When C₆H₁₆O₄SSn (P1̄, triclinic) is calculated with r²SCAN+rVV10, the bulk over shear modulus is 2.22, the longitudinal sound speed is 3.17 km/s, the transverse sound speed is 1.68 km/s, the mean sound speed is 1.88 km/s, the Debye temperature is 266 K and the minimum lattice thermal conductivity is 0.82 W/(m K).
We ran r2SCAN meta-GGA on RuMoNb₄ (P4/mmm, tetragonal) (remark: metallic, and in good metals electrons carry most of the heat) and found that its bulk over shear modulus is 2.77, its longitudinal sound speed is 5.88 km/s, its transverse sound speed is 2.90 km/s, its mean sound speed is 3.26 km/s, its Debye temperature is 378 K and its minimum lattice thermal conductivity is 0.99 W/(m K).
We ran r2SCAN meta-GGA on MoCr2Si (Ama2) (remark: metallic, and in good metals electrons carry most of the heat) and found that its bulk over shear modulus is 1.44, its longitudinal sound speed is 7.22 km/s, its transverse sound speed is 4.33 km/s, its mean sound speed is 4.79 km/s, its Debye temperature is 611 K and its minimum lattice thermal conductivity is 1.6 W/(m K).
We ran r2SCAN meta-GGA on GaInZn₂Rh₄ (P4/mmm, tetragonal) (remark: metallic, and in good metals electrons carry most of the heat) and found that its bulk over shear modulus is 2.23, its longitudinal sound speed is 5.39 km/s, its transverse sound speed is 2.85 km/s, its mean sound speed is 3.19 km/s, its Debye temperature is 393 K and its minimum lattice thermal conductivity is 1.1 W/(m K).